First-principles data

[PBEsol] hexagonal MnNi6Zn [P-6m2, no. 187], neutral Ni vacancy (site 2 of 2), 24-atom supercell, referenced to the pure elements: E_f = 1.59 eV
[r²SCAN] Ba2BiNbO6 [R3], neutral Ba interstitial, 30-atom cell, from the pure elements: E_f = 1.66 eV
[rev-vdW-DF2] monoclinic ordered Sn0.25Ge0.75Te [Pm, no. 6], neutral Sn antisite on the Te site (site 4 of 4), 32-atom supercell, referenced to the pure elements (remark: doubtful: it includes the strain energy of another functional's geometry): E_f = 1.25 eV
[PET-OMAD-S (machine-learned potential)] tetragonal HfNb2WN2 [P4mm, no. 99], neutral W antisite on the Hf site, 24-atom supercell, referenced to the pure elements: E_f = 2.41 eV
[SevenNet-0 (machine-learned potential)] trigonal Ti6NO2 [P-31m, no. 162], neutral O vacancy, 27-atom supercell, referenced to the pure elements: E_f = 5.39 eV
[r²SCAN-L] Ti2TaRu6Al3 [P-3m1], neutral Ru vacancy (next to 4 Al and 4 Ti), 36-atom cell, from the pure elements (remark: doubtful: it includes the strain energy of another functional's geometry): E_f = 2.35 eV
[SevenNet-0 (machine-learned potential)] tetragonal MgIn2Se4 [P-42m, no. 111], neutral In antisite on the Mg site, 28-atom supercell, referenced to the pure elements: E_f = 1.10 eV
[r²SCAN] HfTi3O8 [Immm], neutral Hf-on-Ti antisite (site 1 of 2), 36-atom cell, from the pure elements (remark: doubtful): E_f = -1.03 eV
[PBEsol] monoclinic CsPdTe [C2/m, no. 12], neutral Pd vacancy, 36-atom supercell, referenced to the pure elements: E_f = 0.57 eV
[HSE06] Zr2VCo3 [R-3m], neutral V vacancy, 24-atom cell, from the pure elements (remark: doubtful: it includes the strain energy of another functional's geometry): E_f = 2.55 eV
[AM05] tetragonal La2MnZnN [P4/mmm, no. 123], neutral N vacancy, 30-atom supercell, referenced to the pure elements (remark: doubtful: it includes the strain energy of another functional's geometry): E_f = 4.27 eV
[PET-OMAD-S (machine-learned potential)] Ti5NbC2N4 [P3m1], neutral N vacancy (site 2 of 4), 48-atom cell, from the pure elements: E_f = 1.91 eV
[PET-OMat-S (machine-learned potential)] tetragonal Ba3Mg2Zn [P4/mmm, no. 123], neutral Ba antisite on the Mg site, 24-atom supercell, referenced to the pure elements: E_f = 0.50 eV
[PBEsol] rhombohedral Nb2VWC3 [R3m, no. 160], neutral Nb antisite on the W site, 28-atom supercell, referenced to the pure elements: E_f = -1.61 eV
[r²SCAN] tetragonal MnCu3Al4 [P4/mmm, no. 123], neutral Mn antisite on the Cu site (next to 8 Al and 6 Cu), 32-atom supercell, referenced to the pure elements: E_f = -0.49 eV
[OFR2] monoclinic Y8C4Bi [C2/m, no. 12], neutral C vacancy (site 1 of 2), 26-atom supercell, referenced to the pure elements (remark: doubtful: it includes the strain energy of another functional's geometry): E_f = 1.35 eV
[PBEsol] triclinic KZnB3O6 [P-1, no. 2], neutral O vacancy (site 4 of 6), 44-atom supercell, referenced to the pure elements: E_f = 5.96 eV
[r²SCAN] rhombohedral Y2BiTe [R-3m, no. 166], neutral Te vacancy, 28-atom supercell, referenced to the pure elements: E_f = 4.10 eV
[r²SCAN+D3(BJ)] rhombohedral ordered Cs1.5Na1.5As [R-3m, no. 166], neutral Cs vacancy (13-fold site), 32-atom supercell, referenced to the pure elements: E_f = 1.70 eV
[r²SCAN] tetragonal ordered GaAs0.625Sb0.375 [P-4, no. 81], neutral Ga antisite on the Sb site (site 1 of 2), 32-atom supercell, referenced to the pure elements (remark: doubtful): E_f = 1.49 eV
[PBEsol] tetragonal CsRbK2OI2 [I4mm, no. 107], neutral O interstitial, 35-atom supercell, referenced to the pure elements: E_f = -1.04 eV
[LDA] cubic NbCo2Cu [Fm-3m, no. 225], neutral Co vacancy, 32-atom supercell, referenced to the pure elements (remark: doubtful: it includes the strain energy of another functional's geometry): E_f = 1.68 eV
[SevenNet-0+D3(BJ) (machine-learned potential)] tetragonal ordered Hf0.5Zr0.5O2 [I4_1/a, no. 88], neutral Zr vacancy, 24-atom supercell, referenced to the pure elements: E_f = 15.62 eV
[PET-MAD-S 1.6 (machine-learned potential)] orthorhombic WSi5C6 [Pmm2, no. 25], neutral C vacancy (site 2 of 4), 48-atom supercell, referenced to the pure elements: E_f = 4.44 eV
[PET-OMat-S (machine-learned potential)] tetragonal BaPtGa3 [I4mm, no. 107], neutral Ga vacancy (4-fold site), 25-atom supercell, referenced to the pure elements: E_f = 1.14 eV
[WC] rhombohedral NaLi2BiBr6 [R3, no. 146], neutral Bi interstitial, 40-atom supercell, referenced to the pure elements (remark: doubtful: it includes the strain energy of another functional's geometry): E_f = 2.21 eV
[HSE06] rhombohedral La3LuO6 [R-3, no. 148], neutral O vacancy (site 2 of 2), 40-atom supercell, referenced to the pure elements: E_f = 6.63 eV
[LDA] monoclinic ordered InP0.375As0.125Sb0.5 [Pm, no. 6], neutral As antisite on the Sb site (site 1 of 4), 32-atom supercell, referenced to the pure elements (remark: doubtful: it includes the strain energy of another functional's geometry): E_f = -0.11 eV
[r²SCAN] CrPt4 [C2/m], neutral Cr vacancy, 30-atom cell, Cr-rich (remark: doubtful): E_f = 2.17 eV
[AM05] Na4TcO5 [I4], neutral Na vacancy, 30-atom cell, from the pure elements (remark: doubtful: it includes the strain energy of another functional's geometry): E_f = 1.39 eV
[MACE-MPA-0 (machine-learned potential)] tetragonal CsK2RhO2 [I4/mmm, no. 139], neutral K vacancy, 30-atom supercell, referenced to the pure elements: E_f = 0.54 eV
[PBEsol] orthorhombic CaCuSn [Pnma, no. 62], neutral Sn vacancy, 24-atom supercell, referenced to the pure elements: E_f = 2.25 eV